BaNiO₂ [Cmcm, #63], +3.6% [001]/[010] shear strain
functional: PET-OMat-S (machine-learned potential)
E_strained − E_unstrained: 1.859 meV/atom
τ: 0.996 GPa

zinc-blende AlAs [F-43m], +1.5% biaxial strain in the (001) plane, other dimensions held
functional: GGA-PBEsol
E_strained − E_unstrained: 4.938 meV/atom
mean biaxial stress (tension positive): 2.288 GPa

wurtzite InN [P6₃mc, #186], ε_biax = -1.5% in the (101̄0) plane
functional: PET-OMAD-S (machine-learned potential)
E_strained − E_unstrained: 4.551 meV/atom
mean biaxial stress (tension positive): -3.136 GPa

BaNb₂O₆ [C2/m, #12], ε = -2.4% along [001], all other strain components zero
functional: r²SCAN
E_strained − E_unstrained: 4.348 meV/atom
uniaxial stress σ (positive in tension): -3.866 GPa

BaZrO₃ [I4/mcm, #140], ε_biax = -1.5% in the (001) plane
functional: GGA-PBEsol
E_strained − E_unstrained: 6.302 meV/atom
mean biaxial stress (tension positive): -4.686 GPa

SnGeSi6 [P-42m], +2.4% biaxial strain in the (001) plane, other dimensions held
functional: r²SCAN
E_strained − E_unstrained: 14.88 meV/atom
mean biaxial stress (tension positive): 4.321 GPa

Ba₂HFI₂ [P4̄m2, #115], uniaxially strained by -0.8% along [110]
functional: DFT-LDA
E_strained − E_unstrained: 0.370 meV/atom
uniaxial stress σ (positive in tension): -0.490 GPa

SnGeSTe [Pm, #6], ε_biax = -0.5% in the (100) plane
functional: optB86b-vdW
E_strained − E_unstrained: 0.309 meV/atom
mean biaxial stress (tension positive): -0.339 GPa

IrPdCuAl [F4̄3m, #216], uniaxially strained by -1% along [110]
functional: MACE-MPA-0 (machine-learned potential)
E_strained − E_unstrained: 0.707 meV/atom
uniaxial stress σ (positive in tension): -1.621 GPa

Sn₃TeSe₈ [R3̄m, #166], +2.25% [112̄0]/[0001] shear strain
functional: r2SCAN+D3(BJ)-ATM
E_strained − E_unstrained: 0.302 meV/atom
τ: 0.161 GPa

Sr2SiF8 [C2/m], +1% uniaxial strain along [001]
functional: GGA-PBEsol
E_strained − E_unstrained: 0.475 meV/atom
uniaxial stress σ (positive in tension): 1.071 GPa

Ga₄AlPAs₄ [R3m, #160], ε_biax = -2.25% in the (0001) plane
functional: GFN1-xTB (tight binding)
E_strained − E_unstrained: 9.859 meV/atom
mean biaxial stress (tension positive): -3.161 GPa

Mg5SSe4 [I4/mmm], -1.5% biaxial strain in the (001) plane
functional: GGA-PBEsol
E_strained − E_unstrained: 4.413 meV/atom
mean biaxial stress (tension positive): -2.442 GPa

BaYF₅ [P4/mmm, #123], ε_biax = -1.5% in the (001) plane
functional: GGA-PBEsol
E_strained − E_unstrained: 4.005 meV/atom
mean biaxial stress (tension positive): -3.176 GPa

ordered Sc₀.₅In₀.₅N [Pmmn, #59], uniaxially strained by -3% along [001]
functional: PET-OMAD-S (machine-learned potential)
E_strained − E_unstrained: 10.19 meV/atom
uniaxial stress σ (positive in tension): -9.416 GPa

Ba₂MgCdZn₂Se₆ [C2/m, #12], +1.6% biaxial strain in (010), no Poisson relaxation
functional: PET-MAD-S 1.6 (machine-learned potential)
E_strained − E_unstrained: 3.345 meV/atom
mean biaxial stress (tension positive): 1.261 GPa

KAgC₂ [P4/mmm, #123], ε_biax = -0.75% in the (110) plane
functional: DFT-LDA
E_strained − E_unstrained: 1.776 meV/atom
mean biaxial stress (tension positive): -1.624 GPa

As₂Se₃ [P3̄m1, #164], +2.4% biaxial strain in (0001), no Poisson relaxation
functional: SevenNet-l3i5+D3(BJ) (machine-learned potential)
E_strained − E_unstrained: 8.387 meV/atom
mean biaxial stress (tension positive): 2.292 GPa

Fe₂Co [P3̄m1, #164], +3% biaxial strain in (0001), no Poisson relaxation
functional: EAM (force field)
E_strained − E_unstrained: 26.61 meV/atom
mean biaxial stress (tension positive): 11.50 GPa

TaNi [P4/nmm], -0.75% biaxial strain in the (001) plane
functional: EAM (force field)
E_strained − E_unstrained: 0.409 meV/atom
mean biaxial stress (tension positive): -0.629 GPa

TiS₃ [Cmcm, #63], ε_biax = -1.5% in the (010) plane
functional: GFN1-xTB (tight binding)
remark: doubtful: it relaxed to a cell whose proportions differ from the given one's by over 8%
E_strained − E_unstrained: 4.029 meV/atom
mean biaxial stress (tension positive): -2.720 GPa

c-BAs, uniaxially strained by -1.5% along [001]
functional: DFT-LDA
E_strained − E_unstrained: 2.482 meV/atom
uniaxial stress σ (positive in tension): -3.839 GPa

ordered Ge₀.₁₂₅Si₀.₈₇₅ [I4̄2m, #121], ε_biax = +1% in the (001) plane
functional: PET-MAD-S 1.6 (machine-learned potential)
E_strained − E_unstrained: 1.832 meV/atom
mean biaxial stress (tension positive): 1.419 GPa

ordered MgS₀.₅Se₀.₅ [R3̄m, #166], ε_biax = -1% in the (0001) plane
functional: MACE-MPA-0 (machine-learned potential)
E_strained − E_unstrained: 1.816 meV/atom
mean biaxial stress (tension positive): -1.544 GPa

VPbO₂ [R3̄m, #166], uniaxially strained by +3% along [11̄00]
functional: CHGNet 0.3.0 (machine-learned potential)
E_strained − E_unstrained: 0.800 meV/atom
uniaxial stress σ (positive in tension): 1.617 GPa

Rb₂ZrCl₆ [R3̄, #148], ε_biax = +3.6% in the (112̄0) plane
functional: r2SCAN+D3(BJ)-ATM
E_strained − E_unstrained: 6.313 meV/atom
mean biaxial stress (tension positive): 0.835 GPa

SiP [C2/m, #12], uniaxially strained by +3% along [010]
functional: r2SCAN+D3(BJ)
E_strained − E_unstrained: 8.696 meV/atom
uniaxial stress σ (positive in tension): 4.458 GPa

ordered Mg₀.₇₅Zn₀.₂₅O [P3m1, #156], ε_biax = -0.75% in the (0001) plane
functional: DFT-LDA
E_strained − E_unstrained: 0.985 meV/atom
mean biaxial stress (tension positive): -1.828 GPa

HfSeH₂ [R3̄m, #166], ε_biax = -2% in the (0001) plane
functional: optB88-vdW
E_strained − E_unstrained: 8.637 meV/atom
mean biaxial stress (tension positive): -5.650 GPa

ordered Mg₀.₂Cd₀.₈Te [R3m, #160], ε = +2.25% along [11̄00], all other strain components zero
functional: DFT-LDA
E_strained − E_unstrained: 3.549 meV/atom
uniaxial stress σ (positive in tension): 1.455 GPa

CaPb₂SnTe₄ [P4/mmm, #123], ε_biax = -2.4% in the (001) plane
functional: DFT-LDA
E_strained − E_unstrained: 17.13 meV/atom
mean biaxial stress (tension positive): -3.893 GPa

K2AgSbO4 [I-4], +1% biaxial strain in the (001) plane
functional: DFT-LDA
E_strained − E_unstrained: 1.000 meV/atom
mean biaxial stress (tension positive): 0.968 GPa